DFT results

LDA run on GeBi2Te4 in R-3m, No. 166, free-standing 2D crystal, 1 layer thick finished: conduction band minimum below the vacuum level = 4.49 eV
rev-vdW-DF2 run on (11-20)-oriented SnPbSSe surface in R3m, No. 160, 6.3 Å slab finished: conduction band minimum below the vacuum level = 4.14 eV